Computed values

We ran DFT-HSE06 on a defect pair of As replacing N and the F interstitial in gallium mononitride (charge 0, spin 1/2, about Cs symmetry, nucleus: Ga with 4 N at 1.93 to 1.95 Å, 4.5 Å from the atom with the most spin, mean of 2 alike) (remark: this charge is never the stable one) and found that its ⁶⁹Ga quadrupolar coupling constant CQ is 6.59 MHz, its EFG asymmetry parameter η is 0.61, its spin-up minus spin-down electron count in the atom's Voronoi cell is 0.003 electrons, its site-projected net spin of p character (PAW sphere) is 0.002 electrons and its atomic d spin population ρd (PAW sphere) is 0.002 electrons.